Computed values

formula & system & functional & remark & d_min(Si_ads-Si_surf) [Å] \\
\hline
atomic Si adsorbed on Si-terminated Mo3Si(110) precovered with 14.8 Si per nm² & 1.35 nm² cell & rev-vdW-DF2 & the layer has a lower arrangement that the search missed & 2.41 \\